Computed values

1. LiSbTe2 in R-3m: r2SCAN+rVV10 atomic volume 28 Å^3/atom
2. CsCl-type PdAl: r2SCAN modulus of rigidity (G) 60 GPa, modulus of elasticity in tension 161 GPa
3. LiFeO₂(0001) in P6₃mc, no. 186: r2SCAN surface formation energy 0.9 J m⁻²
4. Ba7Bi2V6O25 in P1: r2SCAN E_f -2.8 eV per atom
5. SrY3Si4 in Imm2: r2SCAN+rVV10 average vacancy-set energy 1.78 eV
6. Bi₄TiS₈ in F4̄3m, no. 216: r2SCAN mass density 5.18 g/cm³, energy above the lowest-energy combination of other phases 68 meV atom⁻¹, cohesive energy Ec 3.49 eV per atom
7. Sc₄Os₃In(100) in Cmmm, no. 65: r2SCAN surface formation energy 1.9 J m⁻²
8. Ta₁₉Nb₄Pb₂ in P4/mmm, no. 123: r2SCAN E_f 0.0 eV per atom